DFT results

[HSE06] CsTlCu2Ti2Se6 in Pm (remark: doubtful: it includes the strain energy of another functional's geometry): energy of mixing from TlCuTiSe3 and CsCuTiSe3 in the P21/m structure = 6.702 meV/atom